First-principles data

With HSE06+D3, we obtain for CSe (Pnma) (under 1.5 GPa) a calculated minimum direct band gap of 3.348 eV.
With r2SCAN, we obtain for Ir5Mo (Cmmm) (under 8 GPa) (remark: without LO-TO splitting) a highest optical phonon frequency at Γ of 239 cm⁻¹.
With PET-OMAD-S (machine-learned potential), we obtain for Zn2Be2SeS3 (C2) an arithmetic mean of the Voigt and Reuss shear moduli of 44.44 GPa, a Young's modulus E in the Hill approximation of 112.4 GPa, a Poisson's ratio (Hill) of 0.265, a longitudinal wave velocity of the polycrystalline aggregate of 5.957 km/s, an aggregate shear-wave velocity VS of 3.368 km/s and a Debye temperature (elastic) of 432.4 K.
With MACE-MPA-0 (machine-learned potential), we obtain for Pd3La4O8 (I4/mmm) (under biaxial strain of +1.6% in the (001) plane) a strain energy of 8.497 meV atom⁻¹ and a ⟨σ∥⟩ (tension positive) of 5.593 GPa.